{"formula": "amorphous InGaZnO4 with 6.9 OH per nm²", "case": "band of the torsion of OH bonded to Ga (mixed with the Ga-O stretch of O bonded to two Ga and two Zn; one mode per cell) at the reacting site before the step O-H* + O-ZnEt* → (O)2Zn* + C2H6 (earlier: ZnEt2 binds at O-H and loses Et as C2H6), 1.2 nm² cell", "xc": "r²SCAN+rVV10", "remark": "one small patch, and a learned potential made the glass", "portion of the band attributable to the stated motion [%]": 53}
{"formula": "clean Ir(111) surface", "case": "band of the rock of CH3 bonded to Al (mixed with the Al-C stretch of CH3 bonded to Al; 2 modes per cell) at the reacting site before the step Cl* + AlMe2* → AlMe2Cl (earlier: AlMe2Cl monomer dissociates at its bond to Cl), 1.0 nm² surface cell", "xc": "r²SCAN+rVV10", "portion of the band attributable to the stated motion [%]": 76}